Crystal; Symmetry; Theory; Formation energy [eV/atom]; lab value
Mg2As2O7; P2_1, monoclinic; DFT (r2SCAN); -2.05; -
WO3; Pnma; r²SCAN+rVV10; -2.26; WO3 (α): formation enthalpy = -842.9 kJ/mol (298 K)
Rb2WO4; C2/m, monoclinic; DFT (r2SCAN); -2.36; -
Co3Sb; Cmcm; DFT (r2SCAN); 0.08; -